First-principles data

crystal & space group & system & theory & remark & result \\
\hline
MgO & Fm-3m & Ag on Mg's site, charge +1, spin 1, about Oh symmetry & HSE06 & - & sum of Ag atomic spin populations 0.78 electrons; sum of Mg atomic spin populations 0.01 electrons; sum of O atomic spin populations 1.21 electrons \\
ZnO & - & Ag–H defect pair (Ag_Zn–H_i), Q = +1, S = 1/2, point group ~Cs & HSE06 & sensitive to the k-mesh & sum of Ag atomic spin populations 0.39 electrons; sum of H atomic spin populations -0.01 electrons; sum of O atomic spin populations 0.60 electrons; sum of Zn atomic spin populations 0.02 electrons \\